Simulation summary

Q: What does vdW-DF-cx give for SiTe2 (Ibam) (-0.75% biaxial strain in the (001) plane)?
A: The lowest zone-centre optic mode frequency (negative when imaginary) is 48.06 cm-1.

Q: What does PET-OMat-S (machine-learned potential) give for LiN3 (R-3m)?
A: The lowest zone-centre optic mode frequency (negative when imaginary) is 116.6 cm-1.

Task: estimate the MACE-MPA-0+D3(BJ) (machine-learned potential) result for Hf2 S1 Se5 Zr1 (Cm, #8) (+2% biaxial strain in the (001) plane).
Answer: lowest zone-centre optic mode frequency (negative when imaginary) 53.57 cm-1

Task: estimate the GFN1-xTB (tight binding) result for Al4 As1 P3 (R3̄m, #166).
Answer: lowest zone-centre optic mode frequency (negative when imaginary) 88.03 cm-1

Q: What does HSE06 give for Cu4 Nb1 Zn1 (F4̄3m, #216)?
A: The lowest zone-centre optic mode frequency (negative when imaginary) is 71.20 cm-1.

Q: What does r2SCAN give for Al2 Ga1 In1 N4 (R3̄m, #166) (-1% uniaxial strain along [0001])?
A: The lowest zone-centre optic mode frequency (negative when imaginary) is 123.0 cm-1, the lattice thermal conductivity at room temperature, averaged over x, y and z is 11.73 W/(m K), the lattice thermal conductivity perpendicular to the c axis at room temperature is 12.77 W/(m K), the c-axis lattice thermal conductivity at room temperature is 9.666 W/(m K) and the isotropic average of the lattice thermal conductivity tensor at room temperature in the absence of isotopic disorder is 11.77 W/(m K).

Q: What does PET-OMat-S (machine-learned potential) give for Ba2 La1 S3 (P3̄m1, #164) (on the lattice of Ca2LaS3)?
A: The lowest zone-centre optic mode frequency (negative when imaginary) is 109.8 cm-1.

Task: estimate the MACE-MPA-0 (machine-learned potential) result for hcp Cd (P63/mmc) (-1.5% uniaxial strain along [11-20]).
Answer: lowest zone-centre optic mode frequency (negative when imaginary) 28.35 cm-1